## a single Cu adatom on monolayer h-BN under 1.5% of biaxial tension
rev-vdW-DF2 results
remark: the same calculation in r2SCAN+rVV10 missed its lab check on barriers
hopping diffusion barrier in the easiest direction: 0.093 eV

## hydrogen-terminated germanium (111) with one Ge-H bond per top-layer atom, etch step (*Ge)GeF3 + HF(g) + NH3(g) → *GeH + GeF4(g) + NH3(g) (HF breaking the last Ge-Ge back bond, with NH3 as the proton's relay; once the site has reacted with 2 HF), 1.25 nm² cell
r²SCAN+rVV10 results
zero-point correction to the co-adsorption energy of both molecules before reaction: 0.16 eV

## PtAl2 (Fm-3m), fluorite-type structure, in shear on (111) along [11-2], other stresses relaxed
r2SCAN results
remark: past the first instability in r2SCAN
strain energy (at 17.5% shear strain): 75.3 meV/atom
strain energy (at 21% shear strain): 106.5 meV/atom
strain energy (at 24.5% shear strain): 142.5 meV/atom
strain energy (at 28% shear strain): 182.6 meV/atom
strain energy (at 31.5% shear strain): 230.1 meV/atom
strain energy (at 33% shear strain): 251.8 meV/atom

## C diffusion along the Σ5(210)[001] symmetric tilt GB in bcc Mo
RPBE results
remark: the same calculation in r2SCAN missed its lab check
energy of the substitutional C above the most stable state of C there: 0.20 eV
energy of the interstitial C above the most stable state of C there: 0.00 eV

## the reaction Ru(dmpd)2* → Ru(dmpd)* + dmpd* on Ru(10-15) precovered with 5.9 O per nm², 1.69 nm² cell, dmpd: 2,4-dimethylpentadienyl
rev-vdW-DF2 results
remark: this method missed its lab check on clean surfaces' barriers; the layer rearranges into a higher form than its reference, and a lower one may exist; the search may have missed a lower arrangement of the layer; only an estimate, as no saddle converged; DFT didn't follow the whole path
activation barrier from the adsorbed reactant: 0.64 eV
energy of the transition state relative to the gas-phase reactant: -2.12 eV

## amorphous Ga-Zn mixed oxide with a molar Ga-to-Zn ratio of 1:2, O atom (bonded to 1 Ga and 2 Zn; 2.99 Å from the defect) at an O vacancy with one H 3.9 Å away (charge -1; as H on metal; the missing O was bonded to 1 Ga and 3 Zn; the metals nearest to the vacant site are Zn at 1.5 Å, Zn at 1.6 Å, Zn at 1.8 Å, Zn at 2.0 Å and Zn at 3.3 Å)
r2SCAN results
remark: not checked against measurements; a learned potential made the glass; metals trap two of the electrons, and in HSE06 such forms are almost never as stable as charge +1; without the cell's charged background, about 0.2 eV higher per unit of positive charge; with the core hole its sign may differ
initial-state O 1s binding-energy shift (relative to its element's mean in the defect-free film): -0.37 eV
initial-state O 1s binding-energy shift (relative to the same atom without the defect): 0.14 eV

## bond scission in Si3H8* to give SiH3SiH2* and SiH3* on Si-terminated TaSi2(10-12) with a pre-existing F adlayer of 15.7 atoms per nm², 1.53 nm² cell
harmonic transition-state theory on RPBE//rev-vdW-DF2 results
remark: the surface itself rearranges; the layer rearranges into a lower form than its reference; an adsorbed state may be short-lived; it may split as it lands; the layer has a lower arrangement that the search missed; counts from the reactant's rearranged layer; the search may have missed a lower arrangement of the layer; may include a further rebuilding of the surface; no saddle, and the path may rise further; the reactant is unbound in this method, so this means little
log10 of the forward rate constant in s⁻¹ (200 °C): -8.9
log10 of the forward rate constant in s⁻¹ (300 °C): -4.8
log10 of the forward rate constant in s⁻¹ (400 °C): -1.9

## SiO2/Si(001) (model 3), Si dangling bond (backed by three Si, a centre of the Pb family) with added Br near the interface, 0.9 Å into the Si from interface 1
r2SCAN results
remark: one site in one model; the site was built around H, so may be tight; a lower structure may be missing; not checked against measurements
passivation reaction energy (negative if exothermic) exchanging atoms with Br2 molecules (Fermi level at mid-gap of Si): -2.17 eV
passivation reaction energy (negative if exothermic) from HBr, releasing 1/2 H2 (Fermi level at mid-gap of Si): -1.64 eV

## bare GaN(10-10), etch step (*N)2(*NH)GaBr → the surface without it + GaBr(g) (GaBr leaving; once the site has reacted with 1 HBr), 0.99 nm² cell
r²SCAN+rVV10 results
remark: not checked against measurements; a higher saddle may lie on the way; a spin crossing wasn't calculated; it's only for a move to another site; the saddle covers only part of the step; the saddle may be that of another motion
activation barrier: 3.58 eV
reverse barrier (from the adsorbed products): 0.10 eV
overall barrier (largest rise from any state to a later one, desorption included): 6.65 eV

## surface reaction hfac(ads) + H2O2(ads) → Hhfac(ads) + OOH(ads) on Cu(111), Hhfac: hexafluoroacetylacetone (enol), hfac: hexafluoroacetylacetonate
r²SCAN+rVV10//rev-vdW-DF2 results
remark: not checked against measurements
reaction energy (each species adsorbed separately): 0.17 eV

## Si4O5N2/Si(001) stack, N atom (bonded to 3 Si at 1.70 to 1.77 Å; 2.5 Å from the defect's centre; 0.4 Å into the amorphous Si4O5N2 from the interface) at an O vacancy with added NH (charge 0; 0.2 Å into the amorphous Si4O5N2 from the interface) in a stack
r²SCAN ΔSCF on HSE06 geometries results
remark: atoms' shifts narrowly missed their lab check; one small model of the interface
core-level N 1s binding-energy shift (relative to the mean line inside the amorphous Si4O5N2 without the defect): -0.66 eV

## gas-phase ion-pair formation e⁻ + V(NMe2) → V⁻ + NMe2⁺ (rearranged) + e⁻
PBE0-D3(BJ)//ωB97X-D3(BJ) results
remark: not checked against measurements
thermochemical threshold energy at 0 K: 8.39 eV